Calculated properties

Crystal; System; Functional; Remark; V_rel (q = 0) [Å³]; dE_f/dε for biaxial strain in the (001) plane, tension positive, q = 0 [meV/%]; Strain derivative of the defect formation energy for uniaxial stress along [110] (tensile strain positive), charge state 0, minimum over defect orientations [meV/%]; Rate of change of the formation energy with uniaxial-stress tensile strain along [110], q = 0, highest value over orientations [meV/%]
cubic boron nitride; Mg_B center, most favourable atomic arrangement for each defect charge; HSEsol; not checked against measurements; 9.7; -387; -214; -179